Simulation summary

Within MACE-MPA-0 (machine-learned potential), Ga₄Au₃NiCa₂ in P-4m2 (+3.6% equibiaxial strain in (100)) is found to have an energy relative to the unstrained cell of 10.86 meV/atom and a mean in-plane stress, positive in tension of 2.169 GPa.
Within PBEsol, BiRhSe in P2₁3 (+3% (111) biaxial strain, out-of-plane dimension fixed) (remark: doubtful: two programs disagree under PBEsol) is found to have an energy relative to the unstrained cell of 28.33 meV/atom.
ordered Ba₀.₅Sr₀.₅AgAuSnSe₄ in P2 (+1% equibiaxial strain in (001)) was studied in r²SCAN, where its energy relative to the unstrained cell equals 0.636 meV/atom and its mean in-plane stress, positive in tension equals 0.369 GPa.
Within PET-OMat-S (machine-learned potential), FeIr₃ in Cmcm (+2% equibiaxial strain in (001)) is found to have an energy relative to the unstrained cell of 15.04 meV/atom and a mean in-plane stress, positive in tension of 8.242 GPa.
Sn₄Se₅ in I4/m ([100], [001] shear strain component = +3%) was studied in MACE-MPA-0 (machine-learned potential), where its energy relative to the unstrained cell equals 0.854 meV/atom and its shear stress equals 0.329 GPa.
Within PBEsol, Ba2Bi2O7 in C2/m (-3.6% biaxial strain in the (010) plane) is found to have an energy relative to the unstrained cell of 11.02 meV/atom and a mean in-plane stress, positive in tension of -2.233 GPa.
Within EAM (force field), fcc gold (uniaxial [110] strain of +1.2%) is found to have an energy relative to the unstrained cell of 0.540 meV/atom and a uniaxial stress, positive in tension of 0.822 GPa.
Na₂FeC₅N₆H₄O₃ in Pnnm (-3% equibiaxial strain in (001)) was studied in PET-MAD-S 1.6 (machine-learned potential), where its energy relative to the unstrained cell equals 2.761 meV/atom and its mean in-plane stress, positive in tension equals -1.146 GPa.
Within r²SCAN, Mn₂Pt₃Co₄ in C2/m (-2.4% equibiaxial strain in (001)) (remark: doubtful) is found to have an energy relative to the unstrained cell of 3.902 meV/atom and a mean in-plane stress, positive in tension of -0.870 GPa.
Within PET-OMAD-S (machine-learned potential), Pb₃Al₂La₂Ge in P3m1 (uniaxial [11-20] strain of -1.6%) is found to have an energy relative to the unstrained cell of 0.559 meV/atom and a uniaxial stress, positive in tension of -0.320 GPa.
Within PET-OMat-S (machine-learned potential), murdochite-type MnMg₆O₈ (+1% axial strain along [001] at fixed cross-section) is found to have an energy relative to the unstrained cell of 0.742 meV/atom and a uniaxial stress, positive in tension of 2.305 GPa.
C₂₀H₁₆Br₂ in P-1 (-1.6% equibiaxial strain in (001)) was studied in r²SCAN+rVV10, where its energy relative to the unstrained cell equals 0.340 meV/atom and its mean in-plane stress, positive in tension equals -0.393 GPa.
Within PBEsol, 21H-silicon carbide (+3% (0001) biaxial strain, out-of-plane dimension fixed) is found to have an energy relative to the unstrained cell of 32.93 meV/atom and a mean in-plane stress, positive in tension of 15.93 GPa.
Within r²SCAN, cubic cesium lead chloride (+0.5% equibiaxial strain in (001)) is found to have an energy relative to the unstrained cell of 0.199 meV/atom and a mean in-plane stress, positive in tension of 0.311 GPa.
vanadium monosulfide in Pnma (uniaxial [100] strain of +0.8%) was studied in SevenNet-l3i5 (machine-learned potential), where its energy relative to the unstrained cell equals 0.359 meV/atom and its uniaxial stress, positive in tension equals 1.067 GPa.
CuMgBa in P4/nmm (+2% equibiaxial strain in (001)) was studied in PET-OMAD-S (machine-learned potential), where its energy relative to the unstrained cell equals -10.43 meV/atom and its mean in-plane stress, positive in tension equals -0.324 GPa.